Simulation summary

Formula, Space group, Case, measured, Theory, Result
Al, -, under 6 GPa, -, AM05, density of states within about 0.2 eV of the Fermi level 0.359 states/eV per atom; mean Fermi velocity 14.71 10⁵ m/s
Ti₃IrSi₄, Pm, -, -, DFT-PBEsol, lattice constant a 4.898 Å; lattice constant b 3.765 Å; lattice constant c 6.136 Å; density 6.578 g/cm³; mean distance to the nearest neighbour 2.473 Å; β of the conventional cell 91.58 °
Cs₄HfTiCl₁₂, R-3m, -, -, PET-OMat-S (machine-learned potential), lowest optical phonon at the zone centre (negative if imaginary) 19.70 cm⁻¹
K₂TaSbO₆, Fm-3m, -, -, DFT-PBE, theoretical band gap 1.6 eV
B2 CoAl, -, under 10 GPa, "CoAl (B2, Pm-3m) at ambient pressure: a = 2.863 Å; CoAl (cubic, Pm-3m) at ambient pressure: density 6.04 g/cm³ (theoretical density)", DFT-PBE, lattice constant a 2.804 Å; density 6.472 g/cm³; mean distance to the nearest neighbour 2.428 Å; shortest distance from Co to its first shell of neighbours 2.428 Å; longest distance from Co to its first shell of neighbours 2.428 Å; change in volume -4.889 %
Pb5S2Se2Te, R-3m, -, -, vdW-DF-cx, theoretical band gap 0.3 eV
BaSrRu₂O₆, P4/mmm, -4.5% equibiaxial strain in (001), -, DFT-PBE, "density of states within about 0.2 eV of the Fermi level 0.702 states/eV per atom; mean in-plane stress, positive in tension -12.44 GPa"
NbMoN₂, P-6m2, under 7.5 GPa, -, DFT-PBE, density of states within about 0.2 eV of the Fermi level 0.444 states/eV per atom; mean Fermi velocity 4.907 10⁵ m/s